First-principles data

| crystal | symmetry | case | functional | remark | result |
|---|---|---|---|---|---|
| monoclinic Ga2O9Y4 | P21/c, No. 14 | F at the O position, site 4e at 0.19 0.01 0.61, in the growth that favours it most | r²SCAN with HSE06 band edges | further charges may be stable | E_form (E_F at midgap) -0.46 eV |
| tetragonal Cd2GeP4Si | I-4, No. 82 | antisite Ge on the Si sublattice, in the growth that favours it most | r²SCAN with HSE06 band edges | - | E_form (E_F at midgap) 0.04 eV |
| beta-CdP2 (101) | - | outermost layer CdP, subsurface P, from the bulk band edges | r2SCAN | - | E_vac − E_VBM 5.30 eV |
| tetragonal CaGePRu2 (103) | I4mm, No. 107 | outermost layer Ru, subsurface P | r2SCAN | - | work function Φ 3.93 eV |